Simulation summary

1. SiGe3 in R3m, +3% biaxial strain in the (0001) plane: HSE calculated min. direct gap 0.377 eV, E(ε) − E(0) 22.72 meV/atom, direction-averaged in-plane stress σip (positive for tension) 5.189 GPa